r²SCAN predicts that tetragonal ScMg₄Rh₅ (P4/mmm) has an imaginary part of the interband dielectric function at 3 eV of 8.2 and an imaginary part of the interband dielectric function at 5 eV of 8.3.